Calculated properties

SevenNet-l3i5 (machine-learned potential) run on W3Pt6Co2Cu (Cmmm, no. 65) finished: V/N = 14 Å³/atom